DFT results

When CdNbAu2 (P4/mmm) is calculated with SevenNet-0 (machine-learned potential), the formation enthalpy is -0.17 eV/atom.